First-principles data

Formula & Space group & System & Theory & Remark & Result \\
\hline
Hf$_{4}$PdGa & P4/mcc, #124 & In$_{\mathrm{Pd}}$ center, 1 of 4 replaced & r2SCAN & - & density of states N(E) averaged over approximately E$_{F}$ ± 0.4 eV 0.951 states/eV per atom \\
Ca6Mg3Cu10Au2Ga9 & P2 & far pair & PBEsol & doubtful: the reference from which the result counts may be unsound & defect–defect interaction energy (negative if attractive) -0.480 eV \\